DFT results

decomposition of adsorbed Rh(acac)3 to adsorbed Rh(acac)2 and adsorbed acetylacetonate on the rhodium (111) surface precovered with 11.4 aluminum atoms per square nanometer, 1.57 nm² cell, acac: acetylacetonate
functional: optB88-vdW//rev-vdW-DF2
remark: the same calculation in rev-vdW-DF2 missed its lab check on clean surfaces' barriers; the layer has a lower arrangement that the search missed; the barrier may be far too high, as the path may not begin at the reactant's lowest pose; the search may have missed a lower arrangement of the layer; the path may rise further; only an estimate, as no saddle converged; further bonds break past the saddle
energy of the transition state relative to the gas-phase reactant: -0.64 eV

the reaction MoCp(CO)2(NO)* → Mo(CO)2(NO)* + (Cp)* on Mo(110) precovered with 9.1 CO per nm², 1.75 nm² cell
functional: r2SCAN+rVV10//rev-vdW-DF2
remark: the same calculation in rev-vdW-DF2 missed its lab check on clean surfaces' barriers; a lower path may have been missed; any barrier to entering the layer is left out; only an estimate, as no saddle converged
energy of the transition state relative to the gas-phase reactant: -0.75 eV

RuOF4* → RuF4* + O* on Ru(0001) precovered with 15.7 Zn/nm², 1.02 nm² surface supercell
functional: RPBE//rev-vdW-DF2
remark: the barrier may be far too high, as the path may not begin at the reactant's lowest pose
energy of the transition state relative to the gas-phase reactant: -0.70 eV

the reaction Ir(cod)(Cp)* → Ir(cyclo[CCH2CH2CHCHCH2CH2CH])(Cp)* + H* on Ir(111) precovered with 5.6 CO per nm², 1.61 nm² cell, cod: 1,5-cyclooctadiene
functional: rev-vdW-DF2
remark: this method missed its lab check on clean surfaces' barriers; any barrier to entering the layer is left out
energy of the transition state relative to the gas-phase reactant: -0.35 eV